Computed values

Q: What does transition-state theory on rev-vdW-DF2//r²SCAN+rVV10 give for the reaction O-SiH2Me* + NH3 → O-SiHMe(NH2)* + H2 (co-reactant's ligand exchange; following O-H* + SiH3Me → O-SiH2Me* + H2; the grafted Si is bonded to one O of the surface) on α-cristobalite SiO₂(101) slab with 4.9 single Si–OH groups per square nanometer of surface (slab area 1.63 nm² per cell) (remark: r2SCAN+rVV10 missed its lab check on barriers; a higher saddle may lie on the way)?
A: The lg(k/s⁻¹) for passage over the barrier from the adsorbed state at 300 °C is -0.2 and the lg(k/s⁻¹) for passage over the barrier from the adsorbed state at 400 °C is 1.4.